DFT results

- ZnBe4Te5 (zinc beryllium telluride) (space group P42/mmc): r2SCAN+rVV10 ρ_calc 5.20 g/cc, decomposition energy ΔEd (compound minus competing phases) 116 meV atom⁻¹, cohesive energy Ec 3.34 eV/atom
- Ba2Ca3O5 (barium calcium oxide) (space group R-3m): r2SCAN V/N 16.5 Å³/atom
- half-Heusler TiIrAs: derived from r2SCAN and from the RPA on formation and cohesion (on r2SCAN's orbitals) shift in formation energy E_f on going from DFT to RPA 0.12 eV/atom
- Cu2Be2GeO5 (space group P21/m): r2SCAN calculated minimum vertical gap between the valence and conduction bands 0.52 eV
- LiNbMoB6 (space group R3m): r2SCAN ΔEf -0.59 eV/atom
- Al2RuVO6 (aluminum ruthenium vanadium oxide) (space group R3): r2SCAN+U V/N 9.5 Å³/atom
- Bi3Ni3O11 (bismuth nickel oxide) (space group Pn-3): r2SCAN elastic shear modulus 81 GPa, modulus of elasticity 212 GPa
- YbHgI2 (ytterbium mercury iodide) (space group P-3m1): r2SCAN ρ_calc 6.36 g/cc, cohesive energy Ec 2.52 eV/atom